[hybrid DFT (HSE06)] Au3TaSSe3 (R3m): effective mass of electrons = 0.24 m0
[DFT-PBEsol] PtKRbH2 (R3m): effective mass of electrons = 0.68 m0
[BLYP] Ga2SeTeS (Cc): effective mass of electrons = 0.16 m0
[SCAN] ZnB2O4 (C2/c): effective mass of electrons = 0.55 m0
[MS1] Li2Na4PSb (Amm2): effective mass of electrons = 0.17 m0
[DFT-PBEsol] SrCl4 (P-1) (remark: doubtful): effective mass of electrons = 1.31 m0
[DFT (r2SCAN)] HgCdSr4As4 (Cm): effective mass of electrons = 0.11 m0
[HSEsol] SnCoCl4F2 (P-1): effective mass of electrons = 0.61 m0
[SG4] Li2NaAs (R3m) (remark: doubtful: the gap is so narrow that the bands may be inverted): effective mass of electrons = 0.08 m0
[HLE17] BeNa2GeSe2S2 (C2): effective mass of electrons = 2.65 m0
[DFT (LDA)] PtSiS3 (C2/m): effective mass of electrons = 0.51 m0
[GAM] Be7HgS5Se3 (P3m1): effective mass of electrons = 0.90 m0